Simulation summary

Hf2Cr3Fe (space group C2/m, monoclinic) / DFT-r2SCAN / first-neighbor distance r(Cr–Cr): 2.47 Å / shortest Cr–Fe bond length: 2.48 Å / shortest Hf–Fe bond length: 2.87 Å
Rh2TaIn (space group P4/mmm, tetragonal) / DFT-r2SCAN / shortest Rh–Ta bond length: 2.74 Å / shortest Rh–In bond length: 2.83 Å
Sc4Zr (space group Cmmm) / DFT-r2SCAN / first-neighbor distance r(Sc–Sc): 2.94 Å / shortest Sc–Zr bond length: 3.05 Å
Cu2Au4Zn (space group I4/mmm, tetragonal) / DFT-r2SCAN / shortest Au–Zn bond length: 2.66 Å / shortest Cu–Au bond length: 2.66 Å
Ba2Pd6GeSb (space group C2/m, monoclinic) / DFT-r2SCAN / shortest Pd–Ge bond length: 2.48 Å / shortest Pd–Sb bond length: 2.64 Å / shortest Ba–Pd bond length: 3.22 Å
Mo2TeSe3 (space group Pm, monoclinic) / r2SCAN+rVV10 / shortest Mo–Se bond length: 2.49 Å / shortest Mo–Te bond length: 2.81 Å
Hf4SiN3 (space group P6_3/mmc, hexagonal) / DFT-r2SCAN / shortest Hf–N bond length: 2.23 Å / shortest Hf–Si bond length: 2.75 Å
CaBeNbN3 (space group P21/m) / DFT-r2SCAN / shortest Be–N bond length: 1.69 Å / shortest Nb–N bond length: 2.05 Å / shortest Ca–N bond length: 2.44 Å
Hf2PdSb3 (space group P-4m2) / DFT-r2SCAN / shortest Pd–Sb bond length: 2.78 Å / shortest Hf–Sb bond length: 2.96 Å
Mo2Cr (space group Cmcm, orthorhombic) / DFT-r2SCAN / shortest Mo–Cr bond length: 2.61 Å / first-neighbor distance r(Mo–Mo): 2.66 Å
AgZn2GaAl (space group P2_1/m, monoclinic) / DFT-r2SCAN / shortest Ga–Al bond length: 2.62 Å / first-neighbor distance r(Zn–Zn): 2.63 Å / shortest Ag–Ga bond length: 2.66 Å
RhPdB (space group C2/m, monoclinic) / DFT-r2SCAN / first-neighbor distance r(B–B): 1.91 Å / shortest Pd–B bond length: 2.12 Å / shortest Rh–B bond length: 2.17 Å
KHg(BC3N3)(CN) (space group P21/c) / DFT-r2SCAN / shortest C–N bond length: 1.16 Å / shortest B–C bond length: 1.56 Å / shortest Hg–C bond length: 2.11 Å / shortest K–N bond length: 2.82 Å
Ti6PdAl (space group C2/m) / DFT-r2SCAN / shortest Ti–Pd bond length: 2.68 Å / first-neighbor distance r(Ti–Ti): 2.68 Å / shortest Pd–Al bond length: 2.73 Å
Ca2Ni4ZnGe3 (space group P-4m2) / DFT-r2SCAN / shortest Ni–Ge bond length: 2.35 Å / shortest Ni–Zn bond length: 2.40 Å / shortest Ca–Ni bond length: 3.13 Å
Tl3SrNi2F9 (space group P-3m1) / r2SCAN+U / shortest Ni–F bond length: 1.98 Å / shortest Sr–F bond length: 2.38 Å / shortest Tl–F bond length: 2.82 Å